crystal; symmetry; system; functional; remark; result
(110)-oriented K2NaIrH6 surface; Fm-3m, #225; 8.5 Å slab; DFT-PBEsol; -; calculated bandgap energy 1.87 eV
AgCu3; P4/mmm; (110) surface, 5.7 Å film; DFT-HSE06; -; work function Φ 4.31 eV
B3N2As; P3m1, #156; neutral B antisite on the As site (site 2 of 2), 48-atom supercell; DFT-PBEsol; -; DOS near EF (about ±0.4 eV) 0.086 states/eV per atom
InGa3Al4P8; R3m; Pb substituting for Al (site 2 of 4), 1 in 12; B3LYP; doubtful: the k-mesh, or the interpolation on it, may be too coarse; "calculated width of the largest electronic gap close to EF 0.713 eV; total magnetic moment per cell 1 Bohr magnetons; largest single-site spin moment (m_max) 0.116 Bohr magnetons"